compound, space group, system, method, calculated band gap [eV]
rhombohedral Al3InN3As, R3m, (0001) in-plane biaxial strain of -0.75%, HSE12s+SOC, 0.00